Calculated properties

- the reaction CH3NH* → CH3* + NH* on Si-terminated Mo3Si(110): rev-vdW-DF2 (remark: not checked against measurements) reaction energy for separately adsorbed reactants and products -0.18 eV